Simulation summary

| crystal | system | method | remark | result |
|---|---|---|---|---|
| bare Si(100), with buckled dimers (p(2×2)) | C atom (in C4H12NSi; bonded to 3 H and C; one of 2 alike) of reacted SiH2(NEt2)2 (split into C4H12NSi (on Si) and C4H10N (on Si)), coverage 0.42 per nm² | r²SCAN ΔSCF on r²SCAN+rVV10 geometries | not checked against measurements; other products may be lower | shift in C 1s core-electron binding energy from that of C bonded to 3 H and C in gas-phase SiH2(NEt2)2 0.02 eV; initial-state part of the C 1s shift (relative to C bonded to 3 H and C in gaseous SiH2(NEt2)2) 1.57 eV; final-state (screening) part of the C 1s shift (relative to C bonded to 3 H and C in gaseous SiH2(NEt2)2) -1.55 eV |
| hydroxylated α-Al2O3(0001), with 15.3 bridging OH per nm² | C atom (in C6H14O3V; bonded to H, O and 2 C; one of 2 alike) of the adsorbed product of the step O-H* + VO(OiPr)3 → O-VO(OiPr)2* + iPrOH, coverage 0.73 per nm² | PBEsol ΔSCF on r²SCAN+rVV10 geometries | not checked against measurements; the product may have lower forms | core-level C 1s binding-energy shift (relative to C bonded to H, O and 2 C in gaseous VO(OiPr)3) -0.78 eV |
| OH-terminated α-cristobalite SiO2(101) bearing 4.9 single Si–OH groups per square nanometer | C atom (in C5H7NiO2; bonded to O and 2 C; one of 2 alike) of the adsorbed product of the step O-H* + Ni(acac)2 → O-Ni(acac)* + Hacac, coverage 0.61 per nm² | HSE06 ΔSCF on r²SCAN+rVV10 geometries | not checked against measurements; the product may have lower forms | core-level C 1s binding-energy shift (relative to C bonded to O and 2 C in gaseous Ni(acac)2) 0.72 eV |
| hydroxylated monoclinic HfO2(-111) surface (2.3 terminal OH/nm², 2.3 bridging OH/nm²) | C atom (in C9H23HfN3; bonded to H, N and C) of the adsorbed product of the step O-Hf(NEtMe)3* + O → O-Hf(NEtMe)2(NMeCHMe)* + OH (earlier: Hf(NEtMe)4 binds at O-H and loses NEtMe as HNEtMe), coverage 0.76 per nm² | HSE06 ΔSCF on r²SCAN+rVV10 geometries | not checked against measurements; the product may have lower forms; about the mean of a spin-split line | C 1s CLS relative to C bonded to 2 H, one N and one C in an isolated Hf(NEtMe)4 molecule -1.36 eV |